| compound | system | functional | remark | average bond length for the stretching mode [Å] |
|---|---|---|---|---|
| α-cristobalite SiO2(101) surface with 4.9 single silanol groups per nm² | band of the Si-O stretch of OH bonded to Si (mixed with the bend of OH bonded to Si; motion of the slab's own bonds; 5 modes per cell) at the reacting site after the step Ta-O-H* + HfCl4 → Ta-O-HfCl3* + HCl (earlier: TaCl5 binds at O-H and loses Cl as HCl, then H2O replaces the grafted group's Cl with OH, releasing HCl (four times)), 1.6 nm² cell | PBEsol | the product may have lower forms | 1.630 |
| β-Si3N4(0001) with 6.0 NH2 and 6.0 NH per nm² | band of the antisymmetric C-H stretch of CH3 bonded to N (the higher in wavenumber of 2 such; 2 modes per cell) at the reacting site before the step N-Hf(NH2)(NMe2)2* + NH3 → N-Hf(NH2)2(NMe2)* + HNMe2 (earlier: Hf(NMe2)4 binds at N-H and loses NMe2 as HNMe2, then NH3 replaces the grafted group's NMe2 with NH2, releasing HNMe2), 1.5 nm² cell | PBEsol | - | 1.105 |
| Ir(111)-(2×2)-O (fcc hollow, 1/4 ML) | band of the symmetric C-H stretch of CH3 bonded to C (one mode per cell) at the reacting site after the step Ru(EtCp)2 → C14H17Ru* + H* (Ru(EtCp)2 dissociates at a C-H bond of an ethyl's CH3), 1.0 nm² cell | PBEsol | the product may have lower forms | 1.104 |
| Si (001) (2×1 phase, H-capped elsewhere) | band of the Si-Cl stretch of Cl bonded to Si (mixed with the antisymmetric Si-C stretch of C bonded to four Si; 2 modes per cell) at the reacting site after the step SiH2Cl2(g) → SiH2Cl* + Cl* (at the two atoms of one dimer (bare Si and bare C)), 2.4 nm² cell | rev-vdW-DF2 | the product may have lower forms | 2.079 |